DFT results

At the r²SCAN level, U₂Cr in P6/mmm, No. 191 shows a D_calc of 17.28 g cm⁻³, an E_compound − E_competing phases of 100 meV/atom, a cohesive energy per atom of 4.71 eV atom⁻¹ and a N(EF) of 1.00 per eV per atom.